Calculated properties

HSE06-D3(BJ) on r2SCAN+rVV10 geometries run on a bilayer of GaSe-type GaInS2 (S-Ga-In-S from the bottom) on SnSe2 in AbC BccB stacking, sites lettered from the bottom, anions in capitals, strained to a common lattice (remark: not checked against measurements; sensitive to the layer spacing, which this method didn't relax) finished: energy relative to AbC AbbA stacking = 6.80 meV per unit cell